Simulation summary

Calculations on aqueous-phase [B(C2H4NO2)(OH)2] (tetrahedral, singlet, ligand bound by 1 amine N and 1 carboxyl O; ligand, in any protonation state: glycinate) with ωB97M-V/SMD//B3LYP-D4 with no outer waters yield a Wiberg index of the boron–carboxyl oxygen bond of 0.65, a Wiberg bond index between B and the amine N of the ligand of 0.58, a lowest B–OH WBI of 0.88 and a highest WBI among the B–OH bonds of 0.89. Calculations on the [B(C2H3O2)(OH)3]⁻ anion in water (tetrahedral, singlet, ligand bound by 1 carboxyl O; ligand, in any protonation state: acetate) with ωB97M-V/SMD//B3LYP-D4 with no outer waters yield a Wiberg index of the boron–carboxyl oxygen bond of 0.57, a lowest B–OH WBI of 0.81 and a highest WBI among the B–OH bonds of 0.83.